* BaFeP (P4/nmm, tetragonal), neutral Ba-site vacancy, 24-atom simulation cell: TM density of electronic states g(E) within roughly 0.4 eV on either side of the Fermi level 0.824 states/eV per atom
* RuPt2CuAl8 (P422, tetragonal), Ga-on-Pt substitution (next to 8 Al and 2 Cu), 1/8 substitution: DFT-HSE06 (remark: doubtful: the cells may differ in a second way, such as a distortion that only some of them made, so their differences needn't come from the stated change) density of electronic states g(E) within roughly 0.4 eV on either side of the Fermi level 0.347 states/eV per atom
* Hf3Ir5B2 (P4/mbm, tetragonal), Fe-on-Ir substitution (4-fold site), 1/20 substitution: DFT-HSE06 density of electronic states g(E) within roughly 0.4 eV on either side of the Fermi level 0.199 states/eV per atom
* β-LaYbS3, Ca-on-La substitution, 1/6 substitution: DFT-PBEsol density of electronic states g(E) within roughly 0.4 eV on either side of the Fermi level 3.055 states/eV per atom
* dititanium carbide (I41/amd, tetragonal), Sn-on-Ti substitution, 1/16 substitution: TM density of electronic states g(E) within roughly 0.4 eV on either side of the Fermi level 0.556 states/eV per atom
* NaCl-type indium monotelluride: DFT (LDA) density of electronic states g(E) within roughly 0.4 eV on either side of the Fermi level 0.451 states/eV per atom
* Hf5Co2Au (I4/mcm, tetragonal), Ga-on-Au substitution, 1/4 substitution: MS-PBEl density of electronic states g(E) within roughly 0.4 eV on either side of the Fermi level 0.968 states/eV per atom
* Y4Au3Al (Pmm2, orthorhombic), Zn-on-Au substitution (site 1 of 3), 1/12 substitution: HISS density of electronic states g(E) within roughly 0.4 eV on either side of the Fermi level 0.616 states/eV per atom
* Pb2AsI (R3m): DFT-r2SCAN density of electronic states g(E) within roughly 0.4 eV on either side of the Fermi level 0.080 states/eV per atom
* Ta4CoAl (P4/mcc, tetragonal), neutral Ta-site vacancy, 24-atom simulation cell: DFT-HSE06 density of electronic states g(E) within roughly 0.4 eV on either side of the Fermi level 0.589 states/eV per atom
* Y2Pt9Ag (P4/mmm), neutral Ag-on-Pt antisite (site 4 of 4), 24-atom cell: DFT-r2SCAN density of electronic states g(E) within roughly 0.4 eV on either side of the Fermi level 0.688 states/eV per atom
* TaAl (P63/mmc, hexagonal), neutral Ta self-interstitial, 36-atom simulation cell: DFT-HSE06 density of electronic states g(E) within roughly 0.4 eV on either side of the Fermi level 0.326 states/eV per atom
* ScW2Al4 (I4/mmm), Zn substituting for Al, 1 in 16: DFT-r2SCAN density of electronic states g(E) within roughly 0.4 eV on either side of the Fermi level 0.424 states/eV per atom
* Au4GeSb3 (Pm-3m), neutral Sb-on-Ge antisite, 32-atom cell: LAK density of electronic states g(E) within roughly 0.4 eV on either side of the Fermi level 0.434 states/eV per atom
* Ba2SrAu3In9 (Fmm2, orthorhombic): rMS-RPBEl density of electronic states g(E) within roughly 0.4 eV on either side of the Fermi level 0.407 states/eV per atom
* HfZrV4 (F-43m, cubic): DFT-r2SCAN density of electronic states g(E) within roughly 0.4 eV on either side of the Fermi level 1.811 states/eV per atom
* Sc4C2F3, ultrathin sheet: DFT (LDA) density of electronic states g(E) within roughly 0.4 eV on either side of the Fermi level 0.295 states/eV per atom
* Hf2Nb2In (I4/mmm, tetragonal), Ag-on-In substitution, 1/5 substitution: r2SCAN+rVV10+SOC density of electronic states g(E) within roughly 0.4 eV on either side of the Fermi level 0.874 states/eV per atom
* L21 Rh2CuSn, Pt-on-Rh substitution, 1/16 substitution: r2SCAN+SOC density of electronic states g(E) within roughly 0.4 eV on either side of the Fermi level 0.379 states/eV per atom
* tellurium (Pm-3m, cubic), substitutional Se dopant, 1/64 substitution: rMS-RPBEl density of electronic states g(E) within roughly 0.4 eV on either side of the Fermi level 0.588 states/eV per atom
* Hf3Pd4Ge2Si2 (C2/m, monoclinic), neutral Pd-site vacancy, 33-atom simulation cell: DFT-r2SCAN density of electronic states g(E) within roughly 0.4 eV on either side of the Fermi level 0.315 states/eV per atom
* Ti2RhCuAl8 (P4/mmm, tetragonal), Si-on-Al substitution (next to 5 Al, 2 Rh and 2 Ti), 1/16 substitution: DFT-r2SCAN density of electronic states g(E) within roughly 0.4 eV on either side of the Fermi level 0.445 states/eV per atom
* AlPt27Pd4 (Pm-3m, cubic): r2SCAN+SOC density of electronic states g(E) within roughly 0.4 eV on either side of the Fermi level 1.244 states/eV per atom
* Hf3VS4Se4 (Pm, monoclinic), P-on-Se substitution (site 3 of 4), 25% P-doped: DFT-r2SCAN density of electronic states g(E) within roughly 0.4 eV on either side of the Fermi level 0.236 states/eV per atom, spin polarization near the Fermi level 32.39 %, total spin moment per cell 0.339 μ_B, highest spin magnetic moment among all atomic sites 0.649 μ_B
* pentatitanium trisilicide (P63/mcm, hexagonal), Hf-on-Ti substitution (8-fold site), 1/30 substitution: vdW-DF2 density of electronic states g(E) within roughly 0.4 eV on either side of the Fermi level 0.741 states/eV per atom
* TiNb (I4/mmm, tetragonal), neutral Nb-on-Ti antisite defect (next to 6 Nb and 8 Ti), 32-atom simulation cell: DFT-HSE06 density of electronic states g(E) within roughly 0.4 eV on either side of the Fermi level 1.264 states/eV per atom
* discandium carbide (P-3m1, trigonal), Ge-on-C substitution, 5.56% Ge-doped: SG4 density of electronic states g(E) within roughly 0.4 eV on either side of the Fermi level 0.849 states/eV per atom
* Hf5C4O (C2/m, monoclinic), B-on-C substitution (site 1 of 2), 1/12 substitution: DFT-PBEsol density of electronic states g(E) within roughly 0.4 eV on either side of the Fermi level 0.207 states/eV per atom
* AgCu3Ni2Sn2 (C2/m): OFR2 density of electronic states g(E) within roughly 0.4 eV on either side of the Fermi level 0.371 states/eV per atom
* Mg3HfNi8 (Cm, monoclinic), neutral Ni-site vacancy (site 2 of 4), 36-atom simulation cell: DFT-r2SCAN density of electronic states g(E) within roughly 0.4 eV on either side of the Fermi level 0.852 states/eV per atom
* VCo3Si5 (I-4m2, tetragonal): DFT-HSE06 density of electronic states g(E) within roughly 0.4 eV on either side of the Fermi level 0.260 states/eV per atom
* Ti4Ir2Co4NiPtAl4 (I-42m, tetragonal): DFT-PBEsol (remark: doubtful: the average over energy may be far from the value at the Fermi level itself, and can even change the other way) density of electronic states g(E) within roughly 0.4 eV on either side of the Fermi level 0.649 states/eV per atom